First-principles data

r2SCAN on r2SCAN+rVV10 geometries predicts that one Kr atom in a-HfO2 (at one cell's lowest site, centred 0.35 Å from the nearest atom of the undisturbed glass, closest contact Kr to O 2.79 Å) (remark: not checked against measurements; a learned potential made the glass; bonds of the glass change) has an insertion energy (from the gas phase, negative when bound) of 2.98 eV.
r²SCAN gives La_i in amorphous Si2N2O (charge +1, Fermi level at mid-gap, mean over cells' lowest sites) (remark: not checked against measurements; a learned potential made the glass; the guest binds to a flaw of the glass in some cells; the glass settled further in some cells) a solution energy with respect to elemental bulk La of -2.79 eV and a solution energy relative to a free La atom of -6.71 eV.
DD-PBE0 on r2SCAN geometries predicts that Ir interstitial in hydrogenated amorphous silicon nitride (a-SiN:H, 20 at.% H) (charge -1, Fermi level at mid-gap, mean over cells' lowest sites) (remark: not checked against measurements; the glass is a bond-switching model) has a solution energy relative to a free Ir atom of -5.14 eV.
r²SCAN gives Ti on Sc's site in Al3Sc in Pm-3m (remark: not checked against measurements) a Ti impurity formation energy, referenced to bulk Ti and bulk Sc of 0.35 eV.
DD-PBE0 on r2SCAN geometries gives Li_i in amorphous Na2Si2O5 (charge +1, Fermi level at mid-gap, mean over cells' lowest sites) (remark: not checked against measurements; a learned potential made the glass) a solution energy relative to a free Li atom of -4.30 eV.
PBEsol on r2SCAN geometries gives Cu replacing Zr (CuZr) in ZrC in Fm-3m (rich limits set by the pure elements or spontaneous vacancies, ignoring other compounds) (remark: not checked against measurements) a dissolution energy of Cu from bulk Cu (Zr-rich) of 6.27 eV and a dissolution energy of Cu from bulk Cu (C-rich) of 5.31 eV.
DD-PBE0 on r2SCAN geometries gives an extra Sc atom in amorphous Al2O3 (charge +3, Fermi level at mid-gap, mean over cells' lowest sites) (remark: not checked against measurements; a learned potential made the glass) a solution energy relative to a free Sc atom of -8.38 eV.
PBEsol on r2SCAN geometries predicts that a Rh interstitial defect (Rh_i) in TiSi2 in Fddd (remark: not checked against measurements) has a Rh defect formation energy (reference: elemental bulk Rh) of 1.79 eV.
PBE0-D3(BJ) on r2SCAN+rVV10 geometries predicts that one triplet O2 molecule in porous organosilicate glass (SiCOH) with a CH3:Si ratio of 2:3 (Si27C18O45H54 model) (at one cell's lowest site, centred 2.6 Å from the nearest atom of the undisturbed glass, closest contact O to H 2.58 Å) (remark: not checked against measurements; the glass is a bond-switching model; the search can miss sites where the gas takes an electron or reacts) has an insertion energy (from the gas phase, negative when bound) of -0.14 eV.
PBEsol on r2SCAN geometries gives Ga replacing Si (GaSi) in NiSi in Pnma (remark: not checked against measurements) a Ga impurity formation energy, referenced to bulk Ga and bulk Si of 0.33 eV.
RPBE on r2SCAN geometries predicts that an extra Mo atom in amorphous TiSi (relaxed from the largest voids, mean over sites) (remark: not checked against measurements; a learned potential made the glass) has a solution energy with respect to elemental bulk Mo of 0.06 eV.
r²SCAN gives Sn interstitial in carbon-doped oxide (SiCOH) with CH3:Si = 2:3 (charge 0, mean over cells' lowest sites) (remark: not checked against measurements; the glass is a bond-switching model) a solution energy with respect to elemental bulk Sn of 2.14 eV and a solution energy relative to a free Sn atom of -0.99 eV.
PBE0-D3(BJ) on r2SCAN+rVV10 geometries gives one NO molecule in a-SiC:H with 42 at.% H (modeled as Si40C44H60) (at one cell's lowest site, centred 2.91 Å from the nearest atom of the undisturbed glass, closest contact O to H 2.60 Å) (remark: not checked against measurements; the glass is a bond-switching model; the search can miss sites where the gas takes an electron or reacts) an insertion energy (from the gas phase, negative when bound) of -0.31 eV.
rev-vdW-DF2 on r2SCAN+rVV10 geometries predicts that one Ne atom in BPSG (Si28B6P4O75 model, Si:B:P = 14:3:2) (at one cell's lowest site, centred 3.09 Å from the nearest atom of the undisturbed glass, closest contact Ne to O 3.09 Å) (remark: not checked against measurements; the glass is a bond-switching model) has an insertion energy (from the gas phase, negative when bound) of -0.10 eV.
PBEsol on r2SCAN geometries gives a Ge interstitial defect (Ge_i) in TaSi2 in P6222 (remark: not checked against measurements; it pushes an atom of Si off its site) a Ge defect formation energy (reference: elemental bulk Ge) of 4.57 eV.
DD-PBE0 on r2SCAN geometries predicts that Mg interstitial in hydrogenated amorphous silicon carbonitride (a-SiCN:H, 39 at.% H) (charge +1, Fermi level at mid-gap, mean over cells' lowest sites) (remark: not checked against measurements; the glass is a bond-switching model; charge or spin leaves the guest in some cells; the glass settled further in some cells) has a solution energy relative to a free Mg atom of -0.37 eV.